Computed values

Q: What does DFT-HSE06 give for the (110) surface of Sr2Ca2In2N (I41/amd) (3.6 Å film)?
A: The DOS within ~0.2 eV of EF is 0.715 states/eV per atom.

Task: estimate the DFT-HSE06 result for the (001) surface of tetragonal Al4NiSc2Ge2 (I4/mmm) (9.3 Å film).
Answer: DOS within ~0.2 eV of EF 0.454 states/eV per atom